{"formula": "MgBaOPo", "sg": "P6_3mc, hexagonal", "case": "ε_biax = +2% in the (0001) plane", "xc": "HISS+SOC", "theoretical band gap Eg [eV]": 2.15}